Calculated properties

MoWN2 in P-6m2 was studied in r²SCAN, where its unit-cell parameter a equals 2.861 Å, its unit-cell edge length c equals 17.25 Å, its mass per unit volume equals 12.54 g/cm3, its average distance from each atom to its closest neighbor equals 2.176 Å, its minimum first-shell distance around Mo equals 2.180 Å and its longest Mo bond length in the first coordination shell equals 2.229 Å.
HfTiGe2O8 in Imm2 (-0.75% biaxial strain in the (001) plane) was studied in HSE, where its unit-cell parameter a equals 6.335 Å, its b-axis lattice constant equals 6.436 Å, its unit-cell edge length c equals 6.030 Å, its mass per unit volume equals 6.748 g/cm3, its average distance from each atom to its closest neighbor equals 1.896 Å and its minimum first-shell distance around Ge equals 1.857 Å.
Y2Co5P2 in P4/mmm (-3% biaxial strain in the (001) plane) was studied in GGA-PBEsol, where its unit-cell parameter a equals 3.720 Å, its unit-cell edge length c equals 8.525 Å, its mass per unit volume equals 7.520 g/cm3, its average distance from each atom to its closest neighbor equals 2.320 Å, its minimum first-shell distance around P equals 2.116 Å and its longest P bond length in the first coordination shell equals 2.116 Å.
Within HSE, K2Sn4SeS7 in P1 (+2% biaxial strain in the (010) plane) is found to have a unit-cell parameter a of 6.460 Å, a b-axis lattice constant of 7.275 Å, a unit-cell edge length c of 10.03 Å, a mass per unit volume of 3.183 g/cm3, an average distance from each atom to its closest neighbor of 2.524 Å and a minimum first-shell distance around K of 3.248 Å.